formula, symmetry, case, method, remark, result
La5Ni5Cu2, C2/m, "Ca(La) (11-fold site), sublattice concentration 1/15", DFT-PBEsol, -, substitution energy 0.51 eV
CrAl2, -, "slab cut parallel to the (001) plane, approximately 12 Å thick", DFT-HSE06, -, electronic density of states near the Fermi level (within about 0.2 eV) 0.357 states/eV per atom; near-E_F spin polarization -14.65 %; largest local spin magnetic moment μ_spin 3.652 μB
pyrite-type PtP2, Pa-3, "Co substituting for Pt, 1 in 8", DFT-PBEsol, -, substitution energy 0.94 eV
RbCdCO3F, P-6c2, "K substituting for Rb, 1 in 6", OFR2, doubtful: it includes the strain energy of another functional's geometry, substitution energy 0.00 eV